Simulation summary

adsorbed Ru3 cluster on an α-cristobalite SiO₂(101) slab with areal densities of 2.4 nm⁻² for OSi(CH3)3 and 2.4 nm⁻² for OH, lowest form found, unreacted with the surface
functional: PBEsol
remark: the same calculation in r2SCAN+rVV10 missed its lab check; may include a change of the surface itself; an atom lies within the surface; rests on an intact structure that is metastable against reacting with the surface; the flat form isn't level
per-atom dissociation energy of the supported cluster into isolated adatoms: 1.80 eV
reaction energy for cluster(N) → cluster(N−1) + isolated adatom, all adsorbed: 3.39 eV
formation energy per atom relative to the bulk metal: 4.25 eV
per-atom atomization energy of the supported cluster, to free atoms and the bare surface: 3.52 eV

2-atom Ti cluster on bare C54-TiSi₂(001), lowest form found, including any reaction with the surface
functional: RPBE
remark: the same calculation in r2SCAN+rVV10 missed its lab check; may include a change of the surface itself; it reacts with the surface, and a lower structure may well be missing; the thin slab distorts; the surface is metastable, as it has a lower form
per-atom dissociation energy of the supported cluster into isolated adatoms: -1.19 eV
formation energy per atom relative to the bulk metal: -0.59 eV
per-atom atomization energy of the supported cluster, to free atoms and the bare surface: 5.40 eV

a 4-atom Sb cluster on Si(100)-(2×1), with one H on each dimer atom, lowest form found, unreacted with the surface
functional: rev-vdW-DF2
remark: the same calculation in r2SCAN+rVV10 missed its lab check; a much lower form may have been missed; rests on an intact structure that is metastable against reacting with the surface; the flat form isn't level
per-atom dissociation energy of the supported cluster into isolated adatoms: 2.04 eV
reaction energy for cluster(N) → cluster(N−1) + isolated adatom, all adsorbed: 3.49 eV
energy to split into supported clusters of 2 and 2 atoms: 2.91 eV

cluster of 5 Zn atoms on Ru(0001) precovered with 0.25 ML of O at hcp sites in a (2×2) pattern, lowest form found, unreacted with the surface
functional: PBEsol
remark: the same calculation in r2SCAN+rVV10 missed its lab check; a larger cell may hold a lower, longer shape; rests on an intact structure that is metastable against reacting with the surface
per-atom dissociation energy of the supported cluster into isolated adatoms: 0.21 eV
reaction energy for cluster(N) → cluster(N−1) + isolated adatom, all adsorbed: 0.34 eV
formation energy per atom relative to the bulk metal: -0.06 eV
per-atom atomization energy of the supported cluster, to free atoms and the bare surface: 1.64 eV
energy to split into supported clusters of 3 and 2 atoms: 0.38 eV

Sb_2/NH-TiN(111) (full NH layer on the next N sites), lowest form found, unreacted with the surface
functional: RPBE
remark: the same calculation in r2SCAN+rVV10 missed its lab check; the intact adatom is only metastable; an idealized termination
per-atom dissociation energy of the supported cluster into isolated adatoms: 1.35 eV
reaction energy for cluster(N) → cluster(N−1) + isolated adatom, all adsorbed: 2.69 eV

4-atom Pd cluster on hydroxylated monoclinic HfO₂(1̄11), with 2.3 terminal OH and 2.3 bridging OH per nm², lowest form found, unreacted with the surface
functional: PBEsol
remark: the same calculation in r2SCAN+rVV10 missed its lab check; may include a change of the surface itself
per-atom dissociation energy of the supported cluster into isolated adatoms: 0.08 eV
reaction energy for cluster(N) → cluster(N−1) + isolated adatom, all adsorbed: 0.95 eV
formation energy per atom relative to the bulk metal: 1.68 eV
per-atom atomization energy of the supported cluster, to free atoms and the bare surface: 2.76 eV
energy to split into supported clusters of 2 and 2 atoms: 1.09 eV

3-atom Ni cluster on the bare TiC(100) surface, lowest form found, unreacted with the surface
functional: RPBE
remark: the same calculation in r2SCAN+rVV10 missed its lab check
per-atom dissociation energy of the supported cluster into isolated adatoms: 0.41 eV
reaction energy for cluster(N) → cluster(N−1) + isolated adatom, all adsorbed: 0.59 eV
formation energy per atom relative to the bulk metal: 0.90 eV
per-atom atomization energy of the supported cluster, to free atoms and the bare surface: 3.24 eV

3-atom Mg cluster on the bare MgO(100) surface, lowest form found, unreacted with the surface
functional: PBEsol
remark: the same calculation in r2SCAN+rVV10 missed its lab check
per-atom dissociation energy of the supported cluster into isolated adatoms: 0.16 eV
reaction energy for cluster(N) → cluster(N−1) + isolated adatom, all adsorbed: 0.40 eV
formation energy per atom relative to the bulk metal: 1.08 eV
per-atom atomization energy of the supported cluster, to free atoms and the bare surface: 0.63 eV

5-atom Mn cluster on the bare RuO₂(110) surface, lowest form found, unreacted with the surface
functional: r2SCAN+rVV10
remark: this method missed its lab check; rests on an intact structure that is metastable against reacting with the surface; the slab's magnetism may be an artefact
per-atom dissociation energy of the supported cluster into isolated adatoms: -0.03 eV
reaction energy for cluster(N) → cluster(N−1) + isolated adatom, all adsorbed: -0.11 eV
per-atom atomization energy of the supported cluster, to free atoms and the bare surface: 3.88 eV

Sb_3 cluster supported on a MoSe₂ monolayer, lowest form found, unreacted with the surface
functional: rev-vdW-DF2
remark: the same calculation in r2SCAN+rVV10 missed its lab check; a much lower form may have been missed
per-atom dissociation energy of the supported cluster into isolated adatoms: 1.80 eV
reaction energy for cluster(N) → cluster(N−1) + isolated adatom, all adsorbed: 2.36 eV
per-atom atomization energy of the supported cluster, to free atoms and the bare surface: 2.13 eV

2-atom Zn cluster on the bare ZrN(100) surface, lowest form found, unreacted with the surface
functional: PBEsol
remark: the same calculation in r2SCAN+rVV10 missed its lab check
per-atom dissociation energy of the supported cluster into isolated adatoms: 0.13 eV
reaction energy for cluster(N) → cluster(N−1) + isolated adatom, all adsorbed: 0.26 eV
formation energy per atom relative to the bulk metal: 0.75 eV
per-atom atomization energy of the supported cluster, to free atoms and the bare surface: 0.83 eV

1T-SnS₂-monolayer-supported In5 cluster, lowest form found, unreacted with the surface
functional: rev-vdW-DF2
remark: the same calculation in r2SCAN+rVV10 missed its lab check
per-atom dissociation energy of the supported cluster into isolated adatoms: -0.23 eV
per-atom atomization energy of the supported cluster, to free atoms and the bare surface: 2.32 eV

6-atom tin cluster on an unsupported MoS₂ monolayer with one out of 16 upper-layer S atoms missing, lowest form found, unreacted with the surface
functional: PBEsol
remark: the same calculation in r2SCAN+rVV10 missed its lab check; each separated part has a vacancy of its own
per-atom dissociation energy of the supported cluster into isolated adatoms: -0.38 eV
reaction energy for cluster(N) → cluster(N−1) + isolated adatom, all adsorbed: -0.62 eV
energy to split into supported clusters of 4 and 2 atoms: -0.10 eV
energy to split into supported clusters of 3 and 3 atoms: 0.35 eV

W_4 cluster on uncovered β-Si₃N₄(0001), lowest form found, unreacted with the surface
functional: rev-vdW-DF2
remark: the same calculation in r2SCAN+rVV10 missed its lab check; the intact adatom is only metastable; the surface is metastable, as it has a lower form
per-atom dissociation energy of the supported cluster into isolated adatoms: 0.12 eV
reaction energy for cluster(N) → cluster(N−1) + isolated adatom, all adsorbed: -0.23 eV

1T-PtSe₂-monolayer-supported Re2 cluster, lowest form found, unreacted with the surface
functional: PBEsol
remark: the same calculation in r2SCAN+rVV10 missed its lab check; rests on an intact structure that is metastable against reacting with the surface
per-atom dissociation energy of the supported cluster into isolated adatoms: 0.98 eV
reaction energy for cluster(N) → cluster(N−1) + isolated adatom, all adsorbed: 1.96 eV
formation energy per atom relative to the bulk metal: 4.79 eV
per-atom atomization energy of the supported cluster, to free atoms and the bare surface: 4.00 eV

2-atom Bi cluster on hydroxylated α-Al₂O₃(0001), with 15.3 bridging OH per nm², lowest form found, unreacted with the surface
functional: HSE06+D3(BJ)//r2SCAN+rVV10
remark: the same calculation in r2SCAN+rVV10 missed its lab check; the flat form isn't level
per-atom dissociation energy of the supported cluster into isolated adatoms: 1.11 eV
reaction energy for cluster(N) → cluster(N−1) + isolated adatom, all adsorbed: 2.22 eV
per-atom atomization energy of the supported cluster, to free atoms and the bare surface: 1.61 eV

Ag_6 adsorbed on pristine rutile TiO₂(110), lowest form found, unreacted with the surface
functional: rev-vdW-DF2
remark: the same calculation in r2SCAN+rVV10 missed its lab check; depends on the slab's thickness
per-atom dissociation energy of the supported cluster into isolated adatoms: 1.00 eV
reaction energy for cluster(N) → cluster(N−1) + isolated adatom, all adsorbed: 0.88 eV
formation energy per atom relative to the bulk metal: 0.94 eV
per-atom atomization energy of the supported cluster, to free atoms and the bare surface: 1.82 eV
energy to split into supported clusters of 4 and 2 atoms: 1.13 eV
energy to split into supported clusters of 3 and 3 atoms: 0.55 eV

In_6 cluster supported on a MoTe₂ monolayer, lowest form found, unreacted with the surface
functional: PBEsol
remark: the same calculation in r2SCAN+rVV10 missed its lab check
per-atom dissociation energy of the supported cluster into isolated adatoms: 0.66 eV
per-atom atomization energy of the supported cluster, to free atoms and the bare surface: 1.95 eV
energy to split into supported clusters of 4 and 2 atoms: 1.32 eV
energy to split into supported clusters of 3 and 3 atoms: 1.90 eV